Computed values

rev-vdW-DF2 gives CuAg3Mo2Te8 (space group F222, orthorhombic) an energy of mixing from Cu2MoTe4 and Ag2MoTe4 in the P-42m structure of 0.040 meV/atom. DFT-PBEsol predicts that neutral iron on the copper site (FeCu) in FePt9Cu2 (space group P4/mmm, tetragonal) (48-atom cell, from the pure elements) (remark: not the ground state) has a defect formation energy of -0.51 eV. DFT (LDA) predicts that Cd2ZrO4 (space group P4_322, tetragonal) (remark: doubtful: it includes the strain energy of another functional's geometry) has an energy of formation of -2.29 eV/atom. r2SCAN+D3(BJ) predicts that the (001) surface of Ca2GeS4 (space group Fddd) (7.5 Å film) has a calculated band gap of 2.81 eV. DFT (r2SCAN) gives the (11-20) surface of Mo4GaGeC2 (space group P-6m2, hexagonal) (7.7 Å film) a work function of 4.26 eV. DFT (r2SCAN) gives TiZr4In (space group P2/m, monoclinic) a calculated band gap of 0.00 eV. PET-OMAD-S (machine-learned potential) gives Lu12AsPS8 (space group Amm2) a volume of 19.7 Å³/atom. DFT-PBEsol predicts that SnC (space group P2/m, monoclinic) (remark: doubtful: it relaxed to a cell whose proportions differ from the given one's by over 8%) has a volume of 22.6 Å³/atom. rev-vdW-DF2 predicts that the (110) surface of MgW4Ir5 (space group P4/mmm, tetragonal) (5.9 Å film) has a work function of 4.95 eV. DFT-PBEsol predicts that Hf substituting for Sc (site 1 of 3) in MgSc3Pt2 (space group Pmc21) (1 in 12) has a substitution energy of 0.32 eV. MACE-MPA-0 (machine-learned potential) predicts that L12 AgCu3 (space group Pm-3m, cubic) has an energy of formation of 0.09 eV/atom. DFT (r2SCAN) predicts that a neutral vacant platinum site (VPt) (site 1 of 5) in Mg4Pt5Sn6 (space group Cm, monoclinic) (45-atom cell) has a density of states within about 0.4 eV of the Fermi level of 0.370 states/eV per atom.